B3LYP-D4/C-PCM with no outer waters gives aqueous [Ti(HCO3)(OH)3(H2O)2] (distorted octahedral, singlet, ligand bound by 1 O, protonated at O; ligand, in any protonation state: carbonate) an O–H bond length for the most positively charged H of 0.971 angstrom, a zero-point vibrational energy (ZPVE) of 302.9 kJ mol⁻¹ and a coordination number of the Ti center of 6.

rev-vdW-DF2 gives the band of the antisymmetric Sn-H stretch of SnH3 bonded to Ge (2 modes per cell) at the reacting site after the step SnH4(g) → SnH3* + H* (at the two atoms of one dimer (bare Ge and bare Ge)) on otherwise H-covered Si(001)-2×1 (2.4 nm² cell) (remark: the product may have lower forms) an intensity-weighted band center in the harmonic approximation of 1838 cm-1.